First-principles data

Ga4Al2N5Sb [P3m1] / r2SCAN meta-GGA / average DOS within approximately ±0.4 eV of the Fermi level: 0.086 states/eV per atom
SrPtSb [P-6m2], +1.5% (0001) biaxial strain / GGA-PBEsol (remark: without LO-TO splitting) / highest Γ-point phonon frequency: 175 cm⁻¹
Sc2Fe17C3 [R-3m] / GGA-PBEsol / volume: 11.1 Å3/atom
ZrPtSe2Te2, sheet / MACE-MPA-0 (machine-learned potential) / ΔHf: -0.68 eV per atom
Al2GeSiO7 [Cm] / WC / ΔHf: -2.70 eV per atom
quartz (SiO2) [P3121], +2% (11-20) biaxial strain / non-SCC DFTB (tight binding) / elastic strain energy: 2.279 meV atom⁻¹ / mean in-plane stress (negative in compression): 1.494 GPa
AgCl, sheet / PBEsol+D3(BJ) / ionisation energy: 6.85 eV
PdNi3GeSi3 [Pm] / PET-OMat-S (machine-learned potential) / ΔHf: -0.42 eV per atom
LiAg3Cl4 [C2/m], +3% (001) biaxial strain / PET-MAD-S 1.6 (machine-learned potential) / elastic strain energy: 5.553 meV atom⁻¹ / mean in-plane stress (negative in compression): 1.393 GPa
BaCl2 [P-62m], [11-20] axis strained uniaxially by -1.5% / PBE+D3 / elastic strain energy: 0.763 meV atom⁻¹ / axial stress under uniaxial loading (tensile positive): -0.544 GPa
beta-In2Se3 [R-3m] / DFT-LDA / average DOS within approximately ±0.2 eV of the Fermi level: 0.095 states/eV per atom
HfZrO4 [Cmmm] / HSE06@PBE / calculated minimum direct band gap: 5.610 eV
W2MoSi6 [C222] / GGA-PBEsol (remark: doubtful) / GH: 158.4 GPa / Hill Young's modulus EH: 386.5 GPa / Poisson's ratio νH in the Hill approximation: 0.220 / isotropic aggregate VP: 7.103 km/s / polycrystalline shear wave velocity: 4.254 km/s / Debye temperature (elastic): 591.0 K
PdVSi2 [Pmc21] / GGA-PBE / volume: 14.5 Å3/atom
SbBN2 [P-6m2] / PW91 / average DOS within approximately ±0.2 eV of the Fermi level: 0.465 states/eV per atom / average vF: 5.636 10⁵ m/s
RuCoNiSi6 [P3m1] / optB88-vdW (remark: doubtful: it includes the strain energy of another functional's geometry) / ΔHf: -0.27 eV per atom